Computed values

* excess La atom in non-crystalline Ta₄N₅, inserted into the largest voids, then relaxed, average over sites: r2SCAN meta-GGA (remark: a learned potential made the glass) q_Bader(La) at the energy minimum 1.76 e, Bader volume of La at its equilibrium site 18.1 Å3, magnetic moment of La at its equilibrium site 0.0 μB, shortest interatomic distance from La after relaxation 2.36 Å
* CH3OH adsorbed on Ir(111) precovered with 7.8 Cl per nm², 1.03 nm² cell: optB88-vdW//rev-vdW-DF2 (remark: the same calculation in rev-vdW-DF2 missed its lab check on clean surfaces; the layer rearranges into a higher form than its reference, and a lower one may exist; the search may have missed a lower arrangement of the layer) adsorption energy ΔE_ads (exothermic negative) -0.69 eV, E_ads − E_ads(clean surface), positive if weaker 0.03 eV
* clean Mo(110) surface, tricarbonyl(cycloheptatriene)molybdenum adsorbed on a full inhibitor layer of butylphosphonic acid (bound by BuPO3H2 → PC4H10O3* + ½ H2; 5.9 per nm²), 1.54 nm² periodic slab model: transition-state theory on optB88-vdW//r2SCAN+rVV10 (remark: not checked against measurements; with estimated vibrations) log10 of the molecular desorption rate constant in s⁻¹ at 150 °C 11.8, log10 of the molecular desorption rate constant in s⁻¹ at 250 °C 13.0
* clean W(110) surface, surface W atom (bonded to 10 W, and to S of the adsorbate; level with the adsorbate-free surface's top heavy atom) beside reacted MeSO3H (split into CH3O2S (on W) and OH (on W)), at a coverage of 0.88/nm²: PBEsol ΔSCF on r2SCAN+rVV10 geometries (remark: its lab check passed, but had no case like this; other products may be lower) BE(W 4f7/2) relative to the Fermi edge with single-line experimental calibration 30.95 eV, ΔEB(W 4f7/2) relative to the substrate line -0.44 eV
* ZnInGaO4 in R3m, Ag on Ga's site: DD-RSH-CAM (remark: less sure for a partly filled d or f shell; the host's gap may be too wide) (0/-) charge transition level above the VBM 2.42 eV, (0/-) charge transition level below the CBM 2.04 eV, (-/2-) charge transition level above the VBM 4.08 eV, (-/2-) charge transition level below the CBM 0.39 eV
* the gas-phase dissociative electron attachment e⁻ + ScCl2(OEt) → ScCl2 + OEt⁻: ωB97M-V//ωB97X-D3(BJ) (remark: not checked against measurements; unsure, as CCSD(T) disagrees) thermochemical threshold at 0 K 3.41 eV
* YF₃ (010), top Y atom (originally bonded to 8 F) carrying 1 NH3, in-plane supercell area: 1.66 nm2: r2SCAN+rVV10 Bader charge of the Y atom 2.40 e, total Bader charge of the ligands 0.08 e, Δz(Y), outward positive 0.11 Å, smallest bond length linking the yttrium atom to the surface 2.28 Å, number of bonds anchoring the yttrium atom to the surface that remain 8
* Al7BN8 in Cm, Sb on Al's site, an ordered alloy, on the 4b site with 4 N neighbours at a mean 1.90 Å: G0W0 from r2SCAN + r2SCAN relaxation energies (remark: the host's gap may be too narrow; not converged with the cell's size; not checked against measurements) (0/2-) charge transition level above the VBM 4.81 eV
* BN in F-43m, Ru on B's site, charge +1, no free-carrier scattering: HSE06 (partly with r2SCAN force constants) + T-matrix and Boltzmann transport (remark: the same calculation in r2SCAN missed its lab check on dopants that give free carriers; the defect's scattering is probably a little low; from a small supercell, whose images affect the defect strongly) critical defect density nc for a 10% loss of lattice thermal conductivity (LTC) at 300 K 3.1e+18 per cm³, critical defect density nc for a 50% loss of lattice thermal conductivity (LTC) at 300 K 6.1e+19 per cm³
* gas-phase reaction SiMe3(NiPr2) → SiMe3(NHiPr) + propene: ωB97M-V//PBE0-D3(BJ) (remark: not checked against measurements) Δ‡H at 298 K (one step) 279.2 kJ/mol, one-step activation free energy at 298 K and 1 bar 281 kJ/mol, one-step activation free energy at 500 K and 1 bar 281 kJ/mol, one-step activation free energy at 700 K and 1 bar 282 kJ/mol
* gaseous Fe(CO)3(SMe2), name: tricarbonyl(dimethyl sulfide)iron: binary-encounter-Bethe (BEB) theory on Hartree-Fock orbitals with an ωB97M-V threshold (remark: not checked against measurements; Hartree-Fock's electronic state may differ from DFT's; a ground state's spin is unsure) Maxwellian electron-impact ionization rate coefficient at Te = 2 eV 8.3e-16 m³/s, Maxwellian electron-impact ionization rate coefficient at Te = 3 eV 4.3e-15 m³/s, Maxwellian electron-impact ionization rate coefficient at Te = 5 eV 2.2e-14 m³/s, Maxwellian electron-impact ionization rate coefficient at Te = 10 eV 1.1e-13 m³/s
* α-cristobalite SiO2(101) with 4.9 single silanols per nm², N atom (in a molecule with no bond to the surface; bonded to 2 C and Si; accepting an H bond from O) of intact adsorbed trimethyl(pyrrolidino)silane, coverage 0.61 per nm²: PBEsol ΔSCF on r2SCAN+rVV10 geometries (remark: not checked against measurements) core-level N 1s binding-energy shift (relative to N bonded to 2 C and Si in gaseous SiMe3(NC4H8)) 0.75 eV
* Pca2₁ HfO₂ with 6.25% Ti on the cation sites, (001)-oriented film at -1% epitaxial strain, biaxial, one Hf₃₀Ti₂O₆₄ special quasirandom structure, uniform switching in which polar layers become spacers and vice versa: DFT-LDA (remark: not checked against measurements) transition-state energy for polarization switching, relative to the initial polar state 80.7 meV per formula unit, energy of the switched state relative to the initial state, with the dopant sites unchanged 0.0 meV per formula unit, half the switched polarization along c 60.5 μC/cm²
* Si(110) with adsorbed H covering the rest of the surface, band of the bend of SiH bonded to three Si (4 modes per cell) at the reacting site before the step Si2H6(g) → SiH3* + SiH3* (at two bonded surface atoms (bare Ge and bare Ge)), slab model with a cell area of 1.3 nm²: DFT (PBEsol) intensity-weighted band centre (harmonic) 590 cm^-1
* Si₃N₄/Si(001), Si atom (bonded to 4 N at 1.69 to 1.80 Å; 4.3 Å into the amorphous Si3N4 from the interface) in a stack: PBEsol ΔSCF on HSE06 geometries (remark: atoms' shifts narrowly missed their lab check; one small model of the interface; the frozen core made Si's shifts 12% too large in test molecules; includes this model's interface dipole) Si 2p core-level shift with respect to the mean binding energy in the silicon interior 2.73 eV, Si 2p BE shift due to initial-state effects, relative to the average BE inside the Si 1.42 eV, final-state (relaxation) component of the Si 2p chemical shift referenced to the mean peak position inside the silicon 1.31 eV
* layer of (CH₃)₃CN adsorbed on the silicon-terminated (101̄1) face of hexagonal-phase MoSi₂, periodic surface cell of 1.78 square nanometres: RPBE//rev-vdW-DF2 (remark: not checked against measurements) mean formation energy per adsorbate at 3.9 per nm², referenced to CH₄(g), NH₃(g) and H₂(g) 4.47 eV
* first-order saddle point along the gas-phase abstraction path from NbF₅ + SiCl₃ to NbF₄ + SiCl₃F, doublet pathway: ωB97X-D3(BJ) imaginary frequency ν‡ (absolute value) 123 cm^-1, d(Nb–Si) of the additional bond between the reactants 2.82 Å, Mayer bond order (MBO) of the additional Nb–Si bond linking the reactants 0.42, sum of Hirshfeld atomic charges Σq over the fragment from reactant 1 -0.14 e, total spin population on the atoms of the first reactant 0.43
* hydroxylated (111) surface of bixbyite In₂O₃ with a bridging OH density of 3.4 nm⁻², band of the Si-O stretch of O bonded to two In and Si (one mode per cell) at the reacting site after the step O-H* + SiMe3(NMe2) → O-SiMe3* + HNMe2, slab model with a cell area of 1.8 nm²: DFT (PBEsol) (remark: not checked against measurements; the product may have lower forms; rough, from few k-points) IIR per cell (in-plane, x + y) 110 km/mol
* gaseous Ga(dmamp)3, dmamp: 1-dimethylamino-2-methyl-2-propoxo: PBE0-D3(BJ) magnitude of the dipole moment 1.08 D, E_HOMO -5.83 eV, theoretical ε_LUMO − ε_HOMO 5.60 eV, ZPE 1581.1 kJ/mol, S°(298 K) 794 J/(mol K), harmonic wavenumber of the most intense infrared absorption 3013 cm^-1
* the aqueous cleavage of the Ge-Si bond of GeH-Si at a corner of a ten-atom cage cut from silicon and capped with H, as on a (111) face, with Si elsewhere (a cluster model of SiGe) by F⁻, 3 further explicit waters, etchant at 1 mol/L, direct path with no adduct: ωB97M-V/SMD//B3LYP-D4 (remark: this method missed its lab check; ωB97M-V's barriers for Ge and SiGe are far above those from measured etch rates) gas-phase electronic term ΔE‡_gas of the Gibbs energy of activation at 25 °C 25.9 kJ/mol, continuum solvation contribution to the Gibbs energy of activation at 25 °C 93.7 kJ/mol, zero-point correction to the Gibbs free energy barrier at 25 °C -7.9 kJ/mol, thermal enthalpy term ΔH‡_therm of the Gibbs energy of activation at 25 °C 0.2 kJ/mol, -TΔS term in the Gibbs free energy barrier at 25 °C 57.3 kJ/mol
* MnP-type NiSi in Pnma: DFT (PBEsol) (remark: not checked against measurements) Sharvin conductance per unit area through the (111) plane 0.612 ×10¹⁵ S/m², average Sharvin conductance per unit area over all plane orientations 0.596 ×10¹⁵ S/m²
* monoclinic ZrO₂ in P2₁/c, point defect Si_Zr, minimum-energy configuration at every charge state: HSE06 hybrid DFT (remark: not checked against measurements) relaxation volume of the defect with charge 0 2.2 Å3, dE_f/dε for biaxial strain in the (001) plane, tension positive, q = 0 128 meV/%, strain coefficient of the formation energy for uniaxial stress along [100], tension positive, charge state q = 0 23 meV/%
* monoclinic-phase HfO₂(001) capacitor with TaN(001) electrodes, O atom (bonded to 3 Hf at 2.11 to 2.53 Å and 1 Ta at 2.23 Å; 2.2 Å into the monoclinic HfO2(001) from the electrode's outer plane) in a stack: r2SCAN ΔSCF (remark: atoms' shifts narrowly missed their lab check; one small model of the interface; the stack has a lower, rebuilt form; the oxide's binding energies are probably too high) O 1s XPS peak position in binding energy (EF = 0, calibrated to one measured peak) 531.97 eV
* lone Ru atom on a substrate-free h-BN monolayer with a four-atom hole left by taking out one N and its three nearest neighbours, at its adsorption site: r2SCAN+rVV10 (remark: this method missed its lab check) d⊥ from the sheet mid-plane 0.00 Å
* amorphous Si₃N₄ surface with 4.3 NH₂ nm⁻² and 4.3 NH nm⁻², reaction Mo(CO)6 → MoC6O6(NH2)* (in which the surface's Si-N bond parts, with what it took from the surface in brackets) at a full inhibitor layer of 2,2,6,6-tetramethyl-3,5-heptanedione (enol) (bound by Hthd + NH2* → C11H19O2* + NH3; 1.7 per nm²), in-plane cell area 1.16 nm², pressure of the gas 10 Pa: transition-state theory on optB88-vdW//r2SCAN+rVV10 (remark: not checked against measurements; from a constrained structure, not a true saddle; its edge-sharing tetrahedra may be unusually reactive; one patch of a glass that a learned potential made; the final products' energy is unknown; the slab has a lower form; with estimated vibrations) common logarithm of the net per-site reaction rate in s⁻¹ at 150 °C, competition from other reactions ignored -50.3, common logarithm of the net per-site reaction rate in s⁻¹ at 250 °C, competition from other reactions ignored -40.8, common logarithm of the net per-site reaction rate in s⁻¹ at 350 °C, competition from other reactions ignored -34.3
* bare, unpassivated (001) surface of the C54 polymorph of TiSi₂, surface Ti atom (bonded to H and 8 Si, and to C of the adsorbate; level with the adsorbate-free surface's top heavy atom) beside intact adsorbed AlEt3, at a coverage of 0.64/nm²: r2SCAN on r2SCAN+rVV10 geometries (remark: the thin slab distorts; the surface is metastable, as it has a lower form) Ti Bader charge (ground state) 1.27 e, Q_Bader of Ti (final state, incl. core-hole charge) 0.87 e
* gas-phase electron-impact dissociative ionization RuOF₃ + e⁻ → F⁺ + RuOF₂ + 2e⁻: ωB97M-V//ωB97X-D3(BJ) (remark: not checked against measurements) thermochemical threshold at 0 K 20.36 eV
* wurtzite GaN, point defect Sb_Ga, with 1 × 10²⁰ cm⁻³ of charge-neutral defects: HSE06 (partly with r2SCAN force constants) + T-matrix and Boltzmann transport (remark: the same calculation in r2SCAN missed its lab check) κ_lat perpendicular to c at 300 K 94.1 W m-1 K-1, lattice thermal conductivity along the c axis at 300 K 87.1 W m-1 K-1
* tetragonal (P42/nmc) HfO2 with Y on 3.12% of the cation sites, Sc on 3.12% of the cation sites and compensating vacancies on 1.56% of the O sites, stress-free, one quasi-random Hf30YScO63 cell: DFT (PBEsol) (remark: not checked against measurements; the tetragonal cell is distorted, and is tetragonal only on average) theoretical band gap Eg (counting any defect levels) 4.22 eV
* wurtzite ZnO, N_O–V_O complex, charge 0, spin 1/2, about Cs symmetry, nucleus: O with 4 Zn at 1.95 to 1.99 Å, 1.95 Å from the atom with the most spin, mean of 2 alike: HSE06 hybrid DFT (remark: this charge is never the stable one) ¹⁷O isotropic hyperfine coupling constant -24.3 MHz, ¹⁷O dipolar hyperfine coupling T (A∥ = a_iso + 2T) -4.29 MHz, ¹⁷O quadrupole coupling constant -0.75 MHz, quadrupole asymmetry parameter 0.25, Voronoi spin population of the atom 0.028 electrons, Ns↑ − Ns↓ in the atom's PAW sphere 0.003 electrons
* zinc-blende Si₀.₅Ge₀.₅ in F4̄3m, B_Si–V_Si complex, ordered alloy, lowest-energy configuration for each charge state: r2SCAN meta-GGA (remark: the spin is unsure; not checked against measurements) (0/-) charge transition level above the VBM 0.24 eV, linear pressure coefficient of ε(0/-1) − E_VBM -7 meV/GPa, linear pressure coefficient of E_CBM − ε(0/-1) -10 meV/GPa
* the gas-phase ligand exchange SiCl(CH3)3 + BH3 → SiHCl(CH3)2 + BH2CH3: ωB97X-D3(BJ) molar reaction entropy ΔrS at T = 298 K and p = 1 bar 32.6 J/(mol K), zero-point energy correction to the reaction enthalpy 3.0 kJ/mol